{"formula": "WSc2C2", "sg": "C2/c", "xc": "DFT (r2SCAN)", "ρ_calc [g/cm³]": 7.07, "E_hull (compound itself excluded from the hull) [meV atom⁻¹]": -38, "cohesive energy (E_coh) [eV/atom]": 6.82, "D(E_F) [per eV per atom]": 0.39}
{"formula": "Cr2Ba3O8", "sg": "R-3m", "experimental value": "density = 5.25 g/cm³ (hexagonal, 298 K)", "xc": "r2SCAN+rVV10", "ρ_calc [g/cm³]": 5.34, "E_hull (compound itself excluded from the hull) [meV atom⁻¹]": -40, "cohesive energy (E_coh) [eV/atom]": 5.63}
{"formula": "paramelaconite (Cu4O3)", "experimental value": "density = 6.04 g/cm³ (paramelaconite, tetragonal)", "xc": "DFT (r2SCAN)", "ρ_calc [g/cm³]": 6.06, "E_hull (compound itself excluded from the hull) [meV atom⁻¹]": 13, "cohesive energy (E_coh) [eV/atom]": 4.09}
{"formula": "In3Fe5Ge2", "sg": "Cmcm", "xc": "DFT (r2SCAN)", "ρ_calc [g/cm³]": 8.02, "E_hull (compound itself excluded from the hull) [meV atom⁻¹]": 103, "cohesive energy (E_coh) [eV/atom]": 3.78, "D(E_F) [per eV per atom]": 0.39}
{"formula": "Au4V", "sg": "I4/m", "xc": "DFT (r2SCAN)", "ρ_calc [g/cm³]": 16.38, "E_hull (compound itself excluded from the hull) [meV atom⁻¹]": 17, "cohesive energy (E_coh) [eV/atom]": 3.76, "D(E_F) [per eV per atom]": 0.37}
{"formula": "Al2FeLi3O6", "sg": "C2/m", "xc": "DFT (r2SCAN)", "ρ_calc [g/cm³]": 3.74, "E_hull (compound itself excluded from the hull) [meV atom⁻¹]": 28, "cohesive energy (E_coh) [eV/atom]": 5.39}
{"formula": "Chevrel Mo3Se4", "experimental value": "density = 6.81 g/cm³ (rhombohedral Chevrel phase)", "xc": "r2SCAN+rVV10", "ρ_calc [g/cm³]": 6.70, "E_hull (compound itself excluded from the hull) [meV atom⁻¹]": 55, "cohesive energy (E_coh) [eV/atom]": 4.71, "D(E_F) [per eV per atom]": 0.66}
{"formula": "Sc3InS6", "sg": "I41/amd", "xc": "DFT (r2SCAN)", "ρ_calc [g/cm³]": 3.19, "E_hull (compound itself excluded from the hull) [meV atom⁻¹]": 13, "cohesive energy (E_coh) [eV/atom]": 5.05}
{"formula": "Ca7YF16", "sg": "Fm-3m", "xc": "PBE0", "ρ_calc [g/cm³]": 3.39, "E_hull (compound itself excluded from the hull) [meV atom⁻¹]": 65}
{"formula": "Pt3Ge2", "sg": "Pnma", "xc": "DFT (r2SCAN)", "ρ_calc [g/cm³]": 15.06, "E_hull (compound itself excluded from the hull) [meV atom⁻¹]": 5, "cohesive energy (E_coh) [eV/atom]": 5.40, "D(E_F) [per eV per atom]": 0.30}
{"formula": "FeBa3N3", "sg": "P6_3/m", "xc": "DFT (r2SCAN)", "ρ_calc [g/cm³]": 5.35, "E_hull (compound itself excluded from the hull) [meV atom⁻¹]": -57}
{"formula": "CaHfIr2", "sg": "Fm-3m", "xc": "DFT (r2SCAN)", "ρ_calc [g/cm³]": 14.05, "cohesive energy (E_coh) [eV/atom]": 6.34, "D(E_F) [per eV per atom]": 0.296}
{"formula": "NiTaCs2Se4", "sg": "C2/c", "xc": "r2SCAN+rVV10", "ρ_calc [g/cm³]": 5.22, "E_hull (compound itself excluded from the hull) [meV atom⁻¹]": 9, "cohesive energy (E_coh) [eV/atom]": 4.32}
{"formula": "CuPtBa2", "sg": "R3m", "xc": "DFT (r2SCAN)", "ρ_calc [g/cm³]": 5.99, "E_hull (compound itself excluded from the hull) [meV atom⁻¹]": 49, "cohesive energy (E_coh) [eV/atom]": 3.91, "D(E_F) [per eV per atom]": 0.94}
{"formula": "Ra2Sn", "sg": "Pnma", "xc": "DFT (r2SCAN)", "ρ_calc [g/cm³]": 6.48, "E_hull (compound itself excluded from the hull) [meV atom⁻¹]": -54, "cohesive energy (E_coh) [eV/atom]": 2.67}
{"formula": "Nd3BiO6", "sg": "R-3", "xc": "DFT (r2SCAN)", "ρ_calc [g/cm³]": 7.09, "E_hull (compound itself excluded from the hull) [meV atom⁻¹]": 59}
{"formula": "AlNb5", "sg": "Cmmm", "xc": "DFT (r2SCAN)", "ρ_calc [g/cm³]": 7.71, "E_hull (compound itself excluded from the hull) [meV atom⁻¹]": 43, "cohesive energy (E_coh) [eV/atom]": 6.09, "D(E_F) [per eV per atom]": 0.84}
{"formula": "titanite-type CaSi2O5", "sg": "C2/c", "xc": "r2SCAN+rVV10", "ρ_calc [g/cm³]": 3.67, "E_hull (compound itself excluded from the hull) [meV atom⁻¹]": 34, "cohesive energy (E_coh) [eV/atom]": 6.45}
{"formula": "Rh3Ni2", "sg": "C2/m", "xc": "DFT (r2SCAN)", "ρ_calc [g/cm³]": 11.16, "E_hull (compound itself excluded from the hull) [meV atom⁻¹]": 33, "cohesive energy (E_coh) [eV/atom]": 5.09, "D(E_F) [per eV per atom]": 1.27}
{"formula": "GeMo7S16", "sg": "Cm", "xc": "r2SCAN+D4", "ρ_calc [g/cm³]": 4.73, "E_hull (compound itself excluded from the hull) [meV atom⁻¹]": 139}
{"formula": "Pd4LaSb2", "sg": "P4_2/mnm", "xc": "DFT (r2SCAN)", "ρ_calc [g/cm³]": 9.59, "E_hull (compound itself excluded from the hull) [meV atom⁻¹]": 24, "cohesive energy (E_coh) [eV/atom]": 4.41, "D(E_F) [per eV per atom]": 0.51}
{"formula": "HgCuAgGeS4", "sg": "I-4", "xc": "DFT (r2SCAN)", "ρ_calc [g/cm³]": 5.55, "E_hull (compound itself excluded from the hull) [meV atom⁻¹]": 6, "cohesive energy (E_coh) [eV/atom]": 3.18}
{"formula": "Zr2V3Ru", "sg": "P63/mmc", "xc": "DFT (r2SCAN)", "ρ_calc [g/cm³]": 7.32, "E_hull (compound itself excluded from the hull) [meV atom⁻¹]": 11, "cohesive energy (E_coh) [eV/atom]": 5.55, "D(E_F) [per eV per atom]": 0.74}
{"formula": "MnTi2", "sg": "I4/mmm", "xc": "DFT (r2SCAN)", "ρ_calc [g/cm³]": 5.66, "E_hull (compound itself excluded from the hull) [meV atom⁻¹]": 25, "cohesive energy (E_coh) [eV/atom]": 4.26, "D(E_F) [per eV per atom]": 0.68}